DFT results

m-HfO$_{2}$, pair made of a substitutional Lu impurity at the Hf site and a substitutional S impurity at the O site, charge 0, spin 1/2, on the O site with 3 Hf at a mean 2.08 Å, about C1 symmetry, nucleus: Lu with 6 O at 2.14 to 2.31 Å and 1 S at 2.89 Å, part of the defect, 2.89 Å from the atom with the most spin; r2SCAN on HSE06 geometries (remark: this charge is never the stable one); Voronoi spin population of the atom: 0.022 electrons